MACE-MPA-0 (machine-learned potential) predicts that tantalum niobium phosphide (Ta3Nb4P7) (C2/m, #12) has a volume per atom of 15.7 Å3/atom.
vdW-DF-cx predicts that copper gallium scandium oxide (Cu2GaScO4) (P-3m1, #164) has a volume per atom of 11.9 Å3/atom.
DFT-LDA gives YInN2 (P4/mmm) (at 3 GPa) a volume per atom of 12.9 Å3/atom.
GFN1-xTB (tight binding) gives Ge7Si3 (R3m, #160) a volume per atom of 23.6 Å3/atom.